Calculated properties

the gas-phase ligand exchange Ru(CH3)Cp(CO)2 + SiH2Cl2 → RuCpCl(CO)2 + SiH2ClCH3 / transition-state theory with Eckart tunneling on PBE0-D3(BJ)//ωB97X-D3(BJ) (remark: not checked against measurements; part of the path wasn't followed, so the barrier may be higher) / log10 of the rate constant in cm³ molecule⁻¹ s⁻¹ (100 °C, high-pressure limit): -33.8 / log10 of the rate constant in cm³ molecule⁻¹ s⁻¹ (200 °C, high-pressure limit): -29.8 / log10 of the rate constant in cm³ molecule⁻¹ s⁻¹ (300 °C, high-pressure limit): -27.2 / log10 of the rate constant in cm³ molecule⁻¹ s⁻¹ (400 °C, high-pressure limit): -25.4